Compound; Symmetry; System; Method; Remark; Result
BeCaBaSb2; Cmc2_1, #36; (100) plane strained biaxially by +0.8%; PET-OMat-S (machine-learned potential); without LO-TO splitting; highest optical phonon frequency at Γ 338 cm-1
Au2ZnSnS3Se; P1; -; PET-MAD-S 1.6 (machine-learned potential); -; volume per atom 23.6 Å3/atom
BaSr3Br4I4; I4mm; -; PET-OMat-S (machine-learned potential); -; max. Γ phonon freq. (computed cell) 140.8 cm-1
In2ScAlN4; I4/mmm, #139; P = 8 GPa; PET-OMAD-S (machine-learned potential); -; lowest Γ-point phonon frequency excluding acoustic modes (imaginary reported as negative) -142.4 cm-1
RhPdYMg; F-43m, #216; constrained to the MgYPdAg lattice; DFT-r2SCAN; -; "λ 0.289; electron mean free path at 300 K 8.950 nm"
Ru7Mo; Cmm2, #35; -; DFT-HSE06; -; volume per atom 13.5 Å3/atom
Zr6PtBi2; P-62m; -; DFT-HSE06; -; elastic Debye temperature θ_D 306.7 K
AlGaScN3; Imm2, #44; +1.5% [010] uniaxial strain; SCAN+rVV10; -; calculated direct band gap 2.508 eV
MoVTi2N4; P-6m2, #187; -; OFR2; -; volume per atom 9.4 Å3/atom
Zn3AuBa; I4mm, #107; -; DFT-HSE06; "doubtful: it relaxed to a cell whose proportions differ from the given one's by over 8%; without LO-TO splitting"; highest optical phonon frequency at Γ 145 cm-1
Sn2Co2Ba; I4/mmm, #139; constrained to the BaIr2Sn2 lattice; PBEsol+DMFT; -; "long-time d-shell moment in the paramagnet (maximum over sites) 0.509 μB; largest instantaneous d-shell moment m_inst 1.512 μB; quasiparticle mass enhancement 1.867"
AcScTeO6; P312; -1% uniaxial strain along [0001]; PBEsol+D3(BJ); -; volume per atom 14.3 Å3/atom
Ga4InP2As3; R3m, #160; -; PBEsol+D3(BJ); -; calculated energy gap 0.46 eV
Ag3TeF; R3, #146; -; DFT-r2SCAN; -; m_e* 0.49 m_0
ZnCaBaCs2Se4; Cm, #8; (010) plane strained biaxially by +2%; DFT-r2SCAN; -; volume per atom 37.7 Å3/atom
PdKCsH2; R3m, #160; -; DFT-HSE06; -; volume per atom 29.9 Å3/atom
Ti3C; R-3c, #167; constrained to the Ti3O lattice; DFT-HSE06; without LO-TO splitting; highest optical phonon frequency at Γ 682 cm-1
AlFe3; Fm-3m, #225; (001) plane strained biaxially by +1%; MEAM (force field); without LO-TO splitting; highest optical phonon frequency at Γ 341 cm-1
GaIn3P2Sb2; C2, #5; (100) plane strained biaxially by +1%; DFT-PBEsol; -; "E_strained − E_unstrained 1.330 meV/atom; average in-plane normal stress (+ tensile, − compressive) 0.746 GPa"
Hg2Cd3SSe4; Imm2; -; PET-OMat-S (machine-learned potential); -; lowest Γ-point phonon frequency excluding acoustic modes (imaginary reported as negative) 22.80 cm-1
YFeSi2; C2/m; -; PET-OMat-S (machine-learned potential); -; max. Γ phonon freq. (computed cell) 382.8 cm-1
ScInCu2O4; C2/m, #12; -; DFT-PBEsol; -; elastic Debye temperature θ_D 376.5 K
Pd9Ag2Au; P-3m1; -; EAM (force field); -; volume per atom 15.2 Å3/atom
ZnPtV6; Pm-3, #200; -; DFT-r2SCAN; doubtful; "λ 0.955; electron mean free path at 300 K 1.255 nm"
TaAlO4; F-43m, #216; -; r²SCAN+D3(BJ)-ATM; -; static relative permittivity 3.5
RuIrLa4Ca4; I4/mmm, #139; -; DFT-HSE06; without LO-TO splitting; highest optical phonon frequency at Γ 210 cm-1
CdSiF6; Fm-3m, #225; -; SevenNet-0 (machine-learned potential); -; "Voigt–Reuss–Hill shear modulus 22.04 GPa; Young's modulus (Voigt–Reuss–Hill average) 60.55 GPa; second-order elastic constant C11 156.9 GPa; second-order elastic constant C12 41.30 GPa; second-order elastic constant C44 10.00 GPa; Poisson's ratio (Voigt–Reuss–Hill average) 0.374"
ordered Mg0.2Cd0.8S; R3m, #160; (11-20) plane strained biaxially by -2.4%; DFT-PBEsol; -; volume per atom 23.7 Å3/atom
ZnMgSSe; P-4m2, #115; (001) plane strained biaxially by +1%; DFT-r2SCAN; -; ε_zz (z normal to the (001) plane) -1.279 %
Sn5GeSi3C; Cm, #8; P = 0.5 GPa; r²SCAN+SOC; -; DOS within ~0.2 eV of E_F 0.046 states/eV per atom
NbZrSb; I4/mmm, #139; -; DFT-r2SCAN; -; "a 4.119 angstrom; unit-cell edge length c 15.00 angstrom; ρ_calc 7.986 g/cm3; average nearest-neighbour interatomic distance 2.924 angstrom"
PbBa2S3; P-3m1, #164; -; DFT-PBEsol; -; bulk modulus K 51 GPa